Simulation summary

At the r2SCAN+rVV10 level, the (-111) surface of Cs6Pb5GaBr18 (P-1) (remark: perhaps lowered by a distortion) shows a γ_surf of 0.26 J/m².
According to r2SCAN+U+rVV10, the triclinic CuV2O6 (1 0 0) surface has a γ_surf of 1.03 J/m².